Computed values

Within DFT-r2SCAN, Ag8Cr3O12I2 [No. 176] is found to have a calculated min. direct gap (incl. SOC) of 1.56 eV.
Na3PbIn3Br8 [No. 166] was studied in r²SCAN+rVV10, where its calculated min. direct gap (incl. SOC) equals 2.72 eV.